Simulation summary

formula	case	functional	remark	result
O vacancy defect near the Si(001)–nitrided SiO2 interface	distance to interface 1 = 4.0 Å, in a-SiO2, Si coordination number 2	TASK	one site in one model; one charge is only metastable; the same calculation in HSE06 missed its lab check	ε(+2/+1) − E_VBM, Si -0.40 eV; ε(+2/0) − E_VBM, Si -1.17 eV; ε(+1/0) − E_VBM, Si -1.94 eV
an O vacancy with added F near the interface of Al-doped HfO2/SiO2 on Si(001)	0.5 Å into the amorphous SiO2 from interface 2, the first interface of SiO2 with HfO2	HISS	one site in one model; the passivant doesn't stay bonded at the defect; includes a wider rearrangement of the stack; the same calculation in HSE06 missed its lab check	ε(+1/-1) − E_VBM, Si 0.67 eV